Calculated properties

We ran transition-state theory on optB88-vdW//r2SCAN+rVV10 on MoCl5 adsorbed on a full inhibitor layer of butanethiol (bound by BuSH → C4H9S* + ½ H2; 5.3 per nm²), less one molecule per cell, on W(110) with a (2×1) overlayer of 0.5 ML O in threefold hollow sites (slab cell with a surface area of 1.70 nm²) (remark: not checked against measurements; each molecule is taken to wait as the bound ion; the adsorbed precursor is ionized, so this holds only at about one per cell; the reference layer relaxed to a lower form; with estimated vibrations) and found that its kB T² d ln k_des/dT for molecular desorption at 400 °C is 1.55 eV, its log10[k_des,mol (s⁻¹)] at 250 °C is 1.9, its log10[k_des,mol (s⁻¹)] at 400 °C is 5.2 and its log10[k_des,mol (s⁻¹)] at 550 °C is 7.3. We ran transition-state theory on ωB97M-V//r2SCAN+rVV10 on MoO2Cl2 adsorbed on a full inhibitor layer of (dimethylamino)trimethylsilane (bound by SiMe3(NMe2) + H* → SiC3H9* + C2H7N; 3.1 per nm²), less one molecule per cell, on m-HfO2(-111) with surface hydroxyls present as bridging OH (2.3 nm⁻²) and terminal OH (2.3 nm⁻²) (slab cell with a surface area of 1.31 nm²) (remark: not checked against measurements; the reference layer relaxed to a lower form; with estimated vibrations) and found that its kB T² d ln k_des/dT for molecular desorption at 400 °C is 1.92 eV, its log10[k_des,mol (s⁻¹)] at 250 °C is -1.4, its log10[k_des,mol (s⁻¹)] at 400 °C is 2.7 and its log10[k_des,mol (s⁻¹)] at 550 °C is 5.3. When H2 adsorbed on a full inhibitor layer of butanoic acid (bound by nPrCOOH + OH* → C4H7O2* + H2O; 0.7 per nm²) on methyl-terminated amorphous SiO2 with residual OH (2.8 Si-CH3 and 1.4 OH per nm²), a model of SiOCH (slab cell with a surface area of 1.45 nm²) is calculated with transition-state theory on ωB97M-V//r2SCAN+rVV10 (remark: r2SCAN+rVV10 missed its lab check on layers' densities and losses; one patch of a glass that a learned potential made; the slab may have a lower form), the kB T² d ln k_des/dT for molecular desorption at 250 °C is 0.02 eV, the log10[k_des,mol (s⁻¹)] at 150 °C is 11.9, the log10[k_des,mol (s⁻¹)] at 250 °C is 12.0, the log10[k_des,mol (s⁻¹)] at 350 °C is 12.0 and the log10[k_des,mol (s⁻¹)] at 450 °C is 12.0.